First-principles data

monoclinic ScLuCCl2 in P2/m by rVV10 (remark: doubtful: it relaxed to a cell whose proportions differ from the given one's by over 8%) → formation energy -1.7 eV per atom
cubic AlNaRbCsH6 in F-43m by DFT (LDA) → hole mass (harmonic mean over directions) 0.959 m_e